First-principles data

- Mo occupying Si sites at the coincidence-lattice interface of tetragonal MoSi2(110) against Ta-terminated TaN(0001) (WC structure), one antisite atom per 0.71 nm², matched at 4:9 surface cells, rotated by 0.1°, TaN strained by 2.8% and 2.5%: r2SCAN (remark: this method missed its lab check; an idealized interface, with no sites tried inside the TaN; the host has moments that may be an artifact; the conductor would break within itself first) Rice–Wang ΔW per antisite atom segregated to the TaN fracture surface (negative if embrittling) 0.97 eV, work-of-separation change per unit area with the antisite atom on the TaN fracture surface 0.22 J/m2
- substitutional Si on an Mo site at the coincidence interface between tetragonal MoSi2(110) and Ti(0001), one antisite atom per 0.71 nm², matched at 4:9 surface cells, rotated by 0.1°, Ti strained by 2.8% and 2.5%: r2SCAN (remark: this method missed its lab check; an idealized interface, with no sites tried inside the Ti; the conductor would break within itself first) per-antisite change in W_sep, Rice–Wang, antisite on the Ti fracture surface (embrittling if negative) 0.09 eV, change in the work of separation per area (antisite atom on the Ti fracture surface) 0.02 J/m²